DFT results

According to HSE06@PBE, W2S3Se in P3m1 (+1% uniaxial strain along [11-20]) has a calculated band gap of 1.26 eV.
According to DFT (LDA), monoclinic ordered W₀.₅Mo₀.₅O₃ in P2₁/m has a calculated band gap of 0.89 eV.
At the DFT-r2SCAN level, tetragonal ordered Sn₀.₇₅Ge₀.₂₅O₂ in I4̄2m (P = 5 GPa) shows a calculated band gap of 2.03 eV.
According to HSE06@PBE, orthorhombic potassium trisulfide in Cmc2₁ (ε_biax = +3% in the (001) plane, all other strains zero) has a calculated band gap of 2.32 eV.
According to DFT (LDA), orthorhombic germanium difluoride in P2₁2₁2₁ has a calculated band gap of 3.95 eV.
At the DFT-PBE level, cubic CsRbTeI₆ in F4̄3m (+4.5% strain along [001], no Poisson relaxation) shows a calculated band gap of 1.35 eV.
At the HSE06@PBE level, hexagonal ZnLa₂P₂Te in P6̄m2 shows a calculated band gap of 1.87 eV.
At the DFT-PBEsol level, W2MoS6O3 in Cmmm (at 3 GPa) shows a calculated band gap of 0.00 eV.
At the HSE06@PBE level, orthorhombic aluminum tantalate in Pbcn (ε_biax = -3% in the (100) plane, all other strains zero) (remark: doubtful: the k-points may have missed a band edge, or a crossing of bands) shows a calculated band gap of 5.43 eV.
At the DFT-r2SCAN level, tetragonal mercury thiogallate in P4̄2m shows a calculated band gap of 1.68 eV. When HgGa2S4 (I-4) is measured, the band gap is 2.84 eV (single crystal, photoelectric measurements).
At the SCAN level, hexagonal Ti₃Pd₃GeSi₂ in P6̄2m (-1.2% isotropic strain within the (0001) plane) shows a calculated band gap of 0.00 eV.
At the DFT-PBE level, CaV2O6 in C2/m (at 3 GPa) shows a calculated band gap of 2.71 eV.